[r2SCAN+rVV10] monolayer SnTe in the SnS structure, relaxed from a polar start (remark: not checked against measurements): d_min(Sn–Te) for Sn with CN = 5 = 2.90 angstrom, longest Sn-Te distance for 5-coordinate Sn = 3.38 angstrom